With PET-OMat-S (machine-learned potential), we obtain for FeRu2Al (R-3m) a volume per atom of 13 A^3/atom. Calculations on PtCu2Al (P2/m) with r2SCAN yield a N(E) within ~0.2 eV of E_F of 0.320 states/eV per atom, an average Fermi velocity of 6.890 10⁵ m/s, an unscreened plasma energy averaged over polarisation directions of 6.298 eV and a (ρλ)_avg over directions of 10.86 10⁻¹⁶ Ω m².